Calculated properties

a-InGaZnO4 cooled at a rate of 3 × 10¹² K/s, O atom (bonded to 1 In, 1 Ga and 2 Zn; to 1 Ga and 2 Zn without the defect; 2.64 Å from the defect) at an O vacancy holding two H (charge 0; as two H on metals; the missing O was bonded to 3 Ga; nearest metals Ga at 1.6 Å, Ga at 2.1 Å, Ga at 2.8 Å, Ga at 2.9 Å and Zn at 3.3 Å) | r²SCAN (remark: such values missed their lab check; a learned potential made the glass; includes a lasting rearrangement of the glass) | ¹⁷O quadrupolar coupling constant C_Q: 2.33 MHz | electric-field-gradient (EFG) asymmetry η: 0.52